Calculations on RbNbSeS2 [Cmc2_1, orthorhombic] with r2SCAN yield a crystallographic density D_x of 3.84 g/cm³ and an E_coh of 4.36 eV atom⁻¹. With r2SCAN, we obtain for NdAlSi [I41md] a formation enthalpy of -0.7 eV atom⁻¹. With PBEsol, we obtain for ZrTc2Zn [Fm-3m, cubic] a crystallographic density D_x of 9.54 g/cm³ and a total density of states (TDOS) at E_F of 0.91 per eV per atom. With r2SCAN, we obtain for Ti3B4 [Immm] a phonon-limited resistivity at 300 K along the most conductive direction (r2SCAN) of 8.38 μΩ cm, a resistivity anisotropy ρ_max/ρ_min (r2SCAN) of 2.24, a r2SCAN electron-phonon resistivity at 77 K in the Ziman approximation of 0.44 μΩ cm, a temperature coefficient of the phonon-limited resistivity at 300 K of 0.505 % per K, a Drude relaxation time at 300 K (r2SCAN) of 22.8 fs and a ħω_p (r²SCAN) of 4.07 eV. In the lab, ZrO2 (phase not stated) shows a band gap of 5.8 eV (gate oxide). With DD-r²SCANH with spin-orbit coupling, we obtain for anatase-type ZrO2 a computed E_gap of 6.7 eV. With r²SCAN+rVV10, we obtain for TlICl [P4/nmm, tetragonal] a crystallographic density D_x of 5.56 g/cm³ and an E_coh of 2.47 eV atom⁻¹. With a fit to the RPA's screening (on r²SCAN's bands), we obtain for NaI [Fm-3m] a range-separation parameter of the model dielectric function of 1.13 Å⁻¹. With r²SCAN, from the optical spectrum, we obtain for SrPtSb [P-6m2, hexagonal] a plasma frequency of the Drude term of 4.78 eV.